Simulation summary

Crystal; Symmetry; Case; Theory; Remark; Result
orthorhombic hafnia (HfO₂); Pca2₁; vacancy–F defect pair (VO–FO), most stable geometry for each charge state; r²SCAN; not checked against measurements; "acceptor ionization energy (0/−) 4.47 eV; pressure coefficient of the energy separation from the VBM up to the (0/-1) level 11 meV/GPa; linear pressure coefficient of E_CBM − ε(0/-1) 0 meV/GPa"
sinoite (disilicon dinitride oxide); -; interstitial Zn (Znᵢ); r2SCAN with HSE06 band edges; "a lower state may be missing; an unsure finite-size correction; the host's gap may be too narrow"; "(2+/+) defect level above the top of the valence band 2.98 eV; (2+/+) defect level below the bottom of the conduction band 3.63 eV"
B-tantala; C2/c; interstitial P (Pᵢ); r2SCAN with HSE06 band edges; "a lower state may be missing; a charge may not be stable; the host's gap is unsure"; "(3+/−) defect level above the top of the valence band 3.94 eV; (3+/−) defect level below the bottom of the conduction band 0.80 eV; (−/3−) defect level above the top of the valence band 4.54 eV; (−/3−) defect level below the bottom of the conduction band 0.20 eV"
Zr on Mo's site in free-standing monolayer 2H-MoTe2; -; -; rev-vdW-DF2; such values missed their lab check; "(+/0) defect level above the top of the valence band -0.23 eV; donor ionization energy (+/0) 1.33 eV; (+1/0) charge transition level relative to the vacuum level -5.31 eV; acceptor ionization energy (0/−) 0.39 eV; (0/−) defect level below the bottom of the conduction band 0.72 eV; (0/-1) charge transition level relative to the vacuum level -4.69 eV"